DFT results

| formula | space group | system | theory | theoretical VBM–CBM gap [eV] | observed |
|---|---|---|---|---|---|
| ordered SnS$_{0.5}$Se$_{0.5}$ | - | nanosheet | LDA | 0.9 | - |
| calcium difluoride | Fm$\bar{3}$m, cubic | - | mBJ | 10.3 | band gap = 12.2 eV |